crystal & symmetry & theory & bulk modulus [GPa] \\
\hline
Cs$_{2}$Hg$_{2}$CdGeTe$_{6}$ & C2/c & r2SCAN+rVV10 & 22 \\